DFT results

DFT-PBEsol run on Pd5BiSe (P4/mmm), Ge substituting for Bi, 1 in 4 finished: density of electronic states g(E) within roughly 0.4 eV on either side of the Fermi level = 0.615 states/eV per atom
DFT-HSE06 run on CaPdGa11 (P-1), neutral Ga vacancy (7-fold site), 26-atom cell finished: density of electronic states g(E) within roughly 0.4 eV on either side of the Fermi level = 0.307 states/eV per atom
HSE03 run on TaRh (P4/nmm) finished: density of electronic states g(E) within roughly 0.4 eV on either side of the Fermi level = 0.693 states/eV per atom
DFT-PBEsol run on hexagonal TaB2, Al dopant on a Ta site, Al doping level: 25% finished: density of electronic states g(E) within roughly 0.4 eV on either side of the Fermi level = 0.278 states/eV per atom
DFT-HSE06 run on Ti3Sn (Pm-3n), In dopant on a Sn site, 1/8 substitution finished: density of electronic states g(E) within roughly 0.4 eV on either side of the Fermi level = 1.096 states/eV per atom
DFT-HSE06 run on LaScZn4 (F-43m), neutral antisite Zn on the Sc sublattice, simulation box of 24 atoms finished: density of electronic states g(E) within roughly 0.4 eV on either side of the Fermi level = 0.488 states/eV per atom
DFT-PBEsol run on Ca2Zn3Ga4Sn (C222) finished: density of electronic states g(E) within roughly 0.4 eV on either side of the Fermi level = 0.248 states/eV per atom
DFT (LDA) run on HfZr3O (Pm-3m) finished: density of electronic states g(E) within roughly 0.4 eV on either side of the Fermi level = 0.870 states/eV per atom